* Rh3Mg2Ge2 (space group R3m): r²SCAN volume 15 Å³/atom
* YCsGeSe3 (space group P21/m): r²SCAN+rVV10 volume 32 Å³/atom
* Zr4BTe4 (space group C2/m): r²SCAN volume 25 Å³/atom
* AgPtRu (space group P4/nmm): r²SCAN volume 15 Å³/atom